At the PET-OMAD-S (machine-learned potential) level, an AlGaO₃(112̄0) slab in R3c (4.9 Å thick) shows a surface energy of 1.7 J/m².